Computed values

According to hybrid DFT (HSE06), the point defect Cu<sub>i</sub> in monoclinic HfO<sub>2</sub> (most stable geometry for each charge state) (remark: not checked against measurements) has a transition level above valence band (+1/-1) of 4.85 eV, a pressure coefficient of the transition level's height above the valence band (+1/-1) of 14 meV/GPa and a pressure coefficient of the transition level's depth below the conduction band (+1/-1) of -14 meV/GPa.
At the r2SCAN+rVV10 level, the band of the rock of CH2 bonded to C and N (mixed with the rock of CH3 bonded to C; the lower in wavenumber of 2 such; 2 modes per cell) at the reacting site after the step Ge-H* + Hf(NEtMe)4 → Ge-Hf(NEtMe)3* + HNEtMe on H–Ge(100)(2×1) with one Ge–H bond per dimer atom (cell area 1.3 nm²) (remark: the product may have lower forms) shows a harmonic wavenumber of the band's lowest mode of 803 cm-1 and a harmonic wavenumber of the band's highest mode of 812 cm-1.